At the MS-PBEl level, TeSe2 (space group C2) (remark: doubtful: it includes the strain energy of another functional's geometry) shows a formation energy of 0.04 eV per atom.
At the RPA@r2SCAN level, Ti4NiPd (space group Cmmm) shows a formation energy of -0.37 eV per atom.
At the r2SCAN+rVV10+SOC level, tetragonal Hf3C2N (space group #139) shows a formation energy of -1.49 eV per atom.
At the AM05 level, LiAu2Si (space group Fm-3m) shows a formation energy of -0.31 eV per atom.
At the PET-OMat-S (machine-learned potential) level, rhombohedral LiHgSeI (space group #160) shows a formation energy of -0.74 eV per atom.
At the AM05 level, tetragonal CaCuNiGa2 (space group #119) shows a formation energy of -0.34 eV per atom.
At the DFT (LDA) level, monoclinic Cd2Hg2S3Te (space group #7) (remark: doubtful: it includes the strain energy of another functional's geometry) shows a formation energy of -0.39 eV per atom.
According to DFT-r2SCAN, tetragonal HgZnPb2As4 (space group #82) has a formation energy of -0.03 eV per atom.
At the DFT (LDA) level, CaInCrF6 (space group P312) (remark: doubtful: it includes the strain energy of another functional's geometry) shows a formation energy of -3.02 eV per atom.
At the optB88-vdW level, trigonal lithium hexafluorotitanate (Li2TiF6) (space group #162) (remark: doubtful: it includes the strain energy of another functional's geometry) shows a formation energy of -3.46 eV per atom.
According to RPA@r2SCAN, monoclinic Ca3ZnO4 (space group #6) has a formation energy of -2.70 eV per atom.
At the DFT-r2SCAN level, ReAlSn (space group I4mm) shows a formation energy of -0.04 eV per atom.